Computed values

| Compound | Space group | Case | Functional | Defect formation energy [eV] |
|---|---|---|---|---|
| bixbyite Gd2O3 | - | neutral oxygen vacancy, O-rich chemical potentials | DFT-r2SCAN | 6.76 |
| r-BS | - | neutral sulfur vacancy, S-rich chemical potentials | r2SCAN+rVV10 | 4.49 |
| Mg4TiN4 | P-1, no. 2 | neutral titanium vacancy, Ti-rich chemical potentials | DFT-r2SCAN | 9.77 |
| MnPdGe | P-62m, no. 189 | neutral palladium vacancy, Pd-rich chemical potentials | DFT-r2SCAN | 1.34 |
| ε-NiIn | P6/mmm | neutral In vacancy, site 2d at 1/3 2/3 0.5, In-rich | DFT-r2SCAN | 2.29 |
| TaPd | P4/nmm | neutral Ta vacancy, Ta-rich | DFT-r2SCAN | 2.71 |
| Ir5Sn7 | I4mm, no. 107 | neutral tin vacancy, Sn-rich growth, Wyckoff site 4b at x = 0, y = 0.5, z = 0.09 | DFT-r2SCAN | 1.78 |
| CaMgSiO4 olivine | - | neutral magnesium vacancy, Mg-rich chemical potentials | DFT-r2SCAN | 9.67 |